Simulation summary

crystal, symmetry, system, functional, result
rhombohedral SnHfO3, R3m, "biaxial ε_∥ = -3%, (0001) plane", DFT (r2SCAN), atomic volume 13.9 Å³ per atom
monoclinic Be2ZnCdS4, Pm, -, HSE06+BSE, refractive index n at 589 nm with electron-hole interaction 2.531